Task: estimate the r2SCAN+D4 result for ordered Rb2Se0.5S2.5 (space group Cm, monoclinic).
Answer: hole effective mass mh* harmonically averaged over directions 2.854 mₑ

Q: What does DFT (r2SCAN) give for MgCdSn2O6 (space group R3)?
A: The hole effective mass mh* harmonically averaged over directions is 1.967 mₑ.

Task: estimate the r2SCAN+D4 result for BiGaO3 (space group Cm, monoclinic).
Answer: hole effective mass mh* harmonically averaged over directions 0.912 mₑ

Q: What does DFT (PBEsol) give for YScIn2N4 (space group C2/m) (remark: doubtful)?
A: The hole effective mass mh* harmonically averaged over directions is 0.599 mₑ.

Task: estimate the DFT (PBEsol) result for Cu4TiSe4 (space group I-42m) (remark: doubtful).
Answer: hole effective mass mh* harmonically averaged over directions 1.127 mₑ

Task: estimate the DFT (LDA) result for HfSi2GeO8 (space group Cmm2, orthorhombic).
Answer: hole effective mass mh* harmonically averaged over directions 1.663 mₑ

Q: What does mBJ give for Ca6Te2Se3 (space group C2/m, monoclinic)?
A: The hole effective mass mh* harmonically averaged over directions is 1.748 mₑ.

Task: estimate the r2SCAN+rVV10 result for Lu3CuAg2O6 (space group C2/m) (remark: doubtful).
Answer: hole effective mass mh* harmonically averaged over directions 3.973 mₑ